formula, symmetry, method, remark, energy of mixing from Pd3Bi2Se2 and Pd3Sb2Se2 in the C2/m structure [meV/atom]
Pd3BiSbSe2, "C2/m, #12", r2SCAN, doubtful: it includes the strain energy of another functional's geometry, -17.56